r2SCAN-D4//ωB97X-D3(BJ) gives the gas-phase dissociative ionization e⁻ + MnCp(CO)(PH3) → MnCp(CO)⁺ + PH3 + 2 e⁻ (remark: not checked against measurements; a ground state's spin is unsure) a reaction threshold energy from thermochemistry at 0 K of 7.47 eV.
r²SCAN gives Br at the Σ5 (310)[001] symmetric tilt grain boundary in fcc Cu (one solute atom per 0.81 nm²) (remark: not checked against measurements) a surface binding energy of the solute relative to a substitutional site in bulk Cu, negative for binding, at the most stable site on either fracture surface of -4.61 eV.
harmonic transition-state theory on optB88-vdW//rev-vdW-DF2 predicts that the reaction MoH2Cp2* → MoH2(cyclo[CCHCHCHCH])(Cp)* + H* on Si-terminated tetragonal MoSi2(112) precovered with 4.8 I per nm² (1.65 nm² cell) (remark: the same calculation in rev-vdW-DF2 missed its lab check on clean surfaces' barriers; the surface itself rearranges; the layer rearranges into a higher form than its reference, and a lower one may exist; may be too fast, as any rise to the separated fragments isn't counted) has a log₁₀ of the forward rate constant kf (s⁻¹) at 200 °C of 3.2, a log₁₀ of the forward rate constant kf (s⁻¹) at 300 °C of 4.8 and a log₁₀ of the forward rate constant kf (s⁻¹) at 400 °C of 5.9.
binary-encounter-Bethe (BEB) theory on G0W0 levels//ωB97X-D3(BJ) predicts that gaseous PH2(SMe) (name: (methanethiolato)phosphine) (remark: not checked against measurements) has a total electron ionization cross section at 70 eV of 11.7 Å², a total electron ionization cross section at 100 eV of 11.0 Å², a total electron ionization cross section at 200 eV of 8.24 Å², a total electron ionization cross section at 500 eV of 4.61 Å² and a total electron ionization cross section at 1000 eV of 2.74 Å².